Calculated properties

An O atom (bonded to 3 In; 3.32 Å from the defect) at an O vacancy (charge 0; the missing O was bonded to 4 In; nearest metals In at 2.0 Å, In at 2.1 Å, In at 2.5 Å, In at 2.5 Å and Ga at 3.5 Å) in amorphous InGaZnO4 of low density (5.53 g/cm³) was studied in DFT-r2SCAN (remark: not checked against measurements; a learned potential made the glass; with the core hole its sign may differ), where its O 1s binding energy shift in the initial-state approximation, relative to the O mean in the pristine film equals -0.27 eV and its change in the atom's initial-state O 1s binding energy on introducing the defect equals 0.02 eV.